HSE06 on r²SCAN geometries predicts that S on N's site at the threading screw (c-type) dislocation in GaN (gallium nitride) (space group P6_3mc, #186) (screw dislocation, b = [0001], line parallel to b, lowest-energy core configuration found, 1 defect per 10.4 Å of dislocation length) (remark: the same calculation in r2SCAN missed its lab check in Si) has a defect–dislocation interaction energy at defect charge q = +1, with attraction counted as positive of 1.84 eV.
PBE0-D3(BJ) gives gaseous Hf(NMe2)(OH)3 a dipole moment of 0.67 D, a HOMO eigenvalue of -6.14 eV, a theoretical HOMO-LUMO separation of 5.70 eV, an E_ZPVE of 310.1 kJ mol⁻¹, an entropy at 298 K and standard pressure of 473 J/(mol K) and a harmonic vibrational frequency of the most intense IR band of 4025 1/cm.
DFT-PBEsol gives a perovskite cell of 4 SrTiO3 units with 3 of its strontium atoms replaced by barium (lowest arrangement found, (001) film clamped to the lattice of SrMoO3, space group Pm, pseudocubic axes a ≤ b, single domain at 0 K and fixed strain) (remark: the same calculation in r2SCAN+rVV10 missed its lab check; for one orientation of the dopants; the cell is polar, so this may be a frozen ferroelectric's response; omits the quantum motion that keeps real SrTiO3 non-polar) an out-of-plane εr between E = −1 and +1 MV/cm of 59.4, an out-of-plane ΔP at 1 MV/cm (stiffer polarity) of 4.20 μC/cm² and a capacitive energy density at 1 MV/cm (E ⊥ film plane, stiffer bias direction) of 2.02 J/cm³.
r²SCAN+rVV10//rev-vdW-DF2 predicts that a (10-12)-oriented surface of VSi2 (vanadium disilicide) (space group P6_222, #180) (outer planes as cut: V/VSi/Si/Si2 at depths of 0.0/0.4/0.8/1.2 Å) (remark: not checked against measurements) has a surface energy per unit area (at mid-range chemical potentials) of 3.11 J m⁻².
DFT-r2SCAN gives an H atom (of a hydroxyl; nearest O at 0.969 and 2.17 Å; its O has Ga at 1.89 Å (which has 4 O), Zn at 2.00 Å (4 O)) at interstitial H (charge +1; as a hydroxyl; nearest metals Ga at 2.4 Å, Zn at 2.4 Å, Ga at 2.6 Å, In at 2.9 Å and Ga at 3.1 Å) in amorphous In-Ga-Zn oxide (In:Ga:Zn = 1:3:6) (remark: such values missed their lab check, which had only other elements; a learned potential made the glass) a ²H quadrupolar coupling constant (C_Q) of 0.283 MHz and a ηQ of 0.06.
r²SCAN ΔSCF on HSE06 geometries predicts that an O atom (bonded to 1 Si at 1.68 Å and 2 Hf at 2.20 to 2.23 Å; 4.1 Å from the defect's centre; at the interface) at an O vacancy with added 2 H (charge +4; 0.9 Å into the amorphous SiO2 from the interface) in a stack of monoclinic HfO2(001)/amorphous SiO2 stack (remark: atoms' shifts narrowly missed their lab check; one small model of the interface; includes a wider rearrangement of the stack; atoms move off their sites; the passivant doesn't stay bonded at the defect; the defect has rebonded away from its first site) has a XPS binding-energy shift of O 1s from the same atom's defect-free value of 3.19 eV.
PBE0-D3(BJ)//ωB97X-D3(BJ) gives the gas-phase protolysis TaBr5 + HI → TaBr4I + HBr (remark: the same calculation in ωB97M-V missed its lab check on activation energies; the saddle lies below the separated products) a ΔH‡ (298 K, singlet path, vs. separated reactants) of 7.1 kJ mol⁻¹.
DFT-PBEsol gives zb-Zn0.67Mg0.33O:Sr with Sr on 8.33% of cation sites (zero stress, one Zn28Mg16Sr4O48 special quasirandom structure (SQS)) (remark: not checked against measurements) a unit-cell dimension a of 4.624 Å.
ωB97X-D3(BJ) predicts that the transition state of the gas-phase abstraction Ru(dmbd)(CO)3 + H → Ru(CH3C(CH2)C(CH2)CH2)(CO)3 + H2 (doublet path; dmbd: 2,3-dimethylbutadiene) has an unsigned imaginary frequency νi of 1447 1/cm, a Hirshfeld fragment charge (first reactant) of 0.01 e and a net spin population on the first reactant fragment of 0.58.
r²SCAN+rVV10 gives the band of the Si-Sn stretch of SnH3 bonded to Si (mixed with the motion of the slab's own bonds; one mode per cell) at the reacting site after the step SnH4(g) → SnH3* + H* (at the two atoms of one dimer (bare Si and bare Si)) on clean Si(001)-2×1 (2.4 nm² cell) (remark: the product may have lower forms; less sure, as it couples to atoms that were held) a harmonic wavenumber of 381 1/cm and a harmonic frequency with H replaced by D of 365 1/cm.
DFT-HSE06 gives a Si dangling bond (backed by three C) near the interface of SiO2 on the polar faces of 4H-SiC (0.8 Å into the 4H-SiC from interface 1, the Si face, (0001), of 4H-SiC against SiO2) (remark: one site in one model; this method failed its lab check) an E(+1/0) − EV in terms of the 4H-SiC valence band edge of 1.72 eV and an E(0/-1) − EV in terms of the 4H-SiC valence band edge of 3.05 eV.
PBEsol + Landauer transport gives interstitial C at the asymmetric Σ51 (1 -4 0)/(-10 -2 7) GB (48.9°) in bcc Mo (MLIP stability rank 50/123 (rank 1 most stable), solute coverage 0.81 atoms/nm²) (remark: the same calculation in r2SCAN missed its lab check on pure metals' clean boundaries) an increase in resistance-area product over the clean boundary of 0.019 fΩ m², an ASR (area-specific resistance) of 1.00 fΩ m², an average probability that an electron coming from the (1 -4 0) grain is reflected of 56.7 %, an average probability that an electron coming from the (-10 -2 7) grain is reflected of 54.5 % and a Landauer conductance divided by cross-sectional area of 0.5558 ×10¹⁵ S/m².
HSE06 on r²SCAN geometries gives a Zn atom (bonded to 3 O and 1 H; to 4 O without the defect; 1.74 Å from the defect) at interstitial H (charge -1; as H on metal; nearest metals Zn at 1.6 Å, Zn at 1.7 Å, In at 2.3 Å, Ga at 3.3 Å and Zn at 3.5 Å) in low-density a-InGaZnO4 model with ρ = 5.53 g·cm⁻³ (remark: such values missed their lab check; a learned potential made the glass; usually not the lowest form at this charge) a ⁶⁷Zn quadrupole coupling C_Q (eQV_zz/h) of 38.6 MHz.
ωB97X-D3(BJ) gives gaseous TiCl2Br2 (name: dibromodichlorotitanium) a centre-to-ligand Ti–Cl distance of 2.154 Å, a centre-to-ligand Ti–Br distance of 2.300 Å, a bond angle ∠(Br–Ti–Br) of 109 deg, a minimum Br-Ti-Cl angle of 109 deg, a maximum Br-Ti-Cl angle of 110 deg and a bond angle ∠(Cl–Ti–Cl) of 110 deg.
harmonic transition-state theory on r²SCAN+rVV10//rev-vdW-DF2 predicts that the reaction Ir(acac)3* → Ir(CH3C(O)CC(CH3)O)(acac)2* + H* on Ir(111) precovered with 15.5 Si per nm² (1.61 nm² cell, acac: acetylacetonate) (remark: the same calculation in rev-vdW-DF2 missed its lab check on clean surfaces' barriers) has a log10 of the forward rate constant in s⁻¹ at 200 °C of 11.6, a log10 of the forward rate constant in s⁻¹ at 300 °C of 11.4, a log10 of the forward rate constant in s⁻¹ at 400 °C of 11.3 and a log10 of the reactive sticking coefficient at 300 °C of -1.3.
DD-RSH-CAM predicts that Li on Al's site in zinc-blende AlAs (space group F-43m) has an ε(−2/−1) − Ev of 0.81 eV and an Ec − ε(−2/−1) of 1.43 eV.